Crystal, Symmetry, Method, Color coordinate L*, Color coordinate a*, CIELAB b*, Chroma (C*ab)
tetragonal TiRh, -, DFT-r2SCAN, 75, 6, -1, 6
YSc₂Ag₆, "C2/m, no. 12", DFT-r2SCAN, 77, -2, 4, 4
CaPtSn₂, "Cmcm, no. 63", DFT-r2SCAN, 78, -2, 0.00, 2
NiRu₃P₂, "Pmc2₁, no. 26", DFT-r2SCAN, 78, -1, 3, 3
tetragonal pentatungsten trisilicide, -, DFT-r2SCAN, 77, 4, 2, 5
NbMo₄Cr, "P4/mmm, no. 123", DFT-r2SCAN, 82, 0.00, 3, 3
Sr₂NiCuGa₂, "Ibam, no. 72", DFT-r2SCAN, 78, 0.00, 5, 5
Sc₄MgZn₃, "P4/mmm, no. 123", DFT-r2SCAN, 78, 0.00, 5, 5
Gd₂Tl, "P6₃/mmc, no. 194", DFT-r2SCAN, 74, 0.00, 7, 7
Ta5Ga2Sb, Fmmm, DFT-r2SCAN, 77, 1, 3, 3
Pr₂Mn₃Cu₉As₇, "P-6, no. 174", DFT-r2SCAN, 77, 0.00, 2, 2
MgZn2Ga7, Cmmm, DFT-r2SCAN, 92, 0.00, 0.00, 0.00
Y2W3Si4, P21/c, DFT-r2SCAN, 74, 2, 1, 2
Ru3Rh, P63/mmc, DFT-r2SCAN, 88, -2, -1, 2
Zr₂Ag, "I4/mmm, no. 139", DFT-r2SCAN, 80, 1, -4, 4
Ca₂RhGa, "R3m, no. 160", r²SCAN+rVV10, 76, 5, -4, 7
Sc₃Co₂Ni, "P4/mmm, no. 123", DFT-r2SCAN, 71, 2, -4, 4
SrLa₂YCo, "P4/mmm, no. 123", DFT-r2SCAN, 79, -5, -2, 5
Mg₅Bi, "Cmmm, no. 65", DFT-r2SCAN, 89, 0.00, -1, 1
ScBe₅, "P6/mmm, no. 191", DFT-r2SCAN, 73, 2, 3, 4
TiRhZn₂, "Pmmn, no. 59", DFT-r2SCAN, 78, 1, 2, 2
Ho₂Rh₃Ge₅, "Ibam, no. 72", DFT-r2SCAN, 72, 0.00, 0.00, 0.00
Ca₃Ni₄Ga₄, "I-43m, no. 217", DFT-r2SCAN, 76, 1, 3, 3
Mg₄RhPdSi₂, "P-6m2, no. 187", DFT-r2SCAN, 76, 2, 2, 3